Calculated properties

TaNiO₄ (space group I4₁md, no. 109) was studied in r2SCAN+U, where its Ta NQCC (absolute value) equals 1709 MHz and its highest Ta NQR frequency equals 364 MHz.
Within r²SCAN, ZnPd₂Hf (space group I4/mmm, no. 139) is found to have a Pd NQCC (absolute value) of 69.7 MHz, a highest Pd NQR frequency of 20.9 MHz, an EFG V_zz (Zn) of -0.67 ×10²¹ V/m², an asymmetry parameter η of the Zn EFG tensor of 0.00, a Zn NQCC (absolute value) of 1.98 MHz and a highest Zn NQR frequency of 0.593 MHz.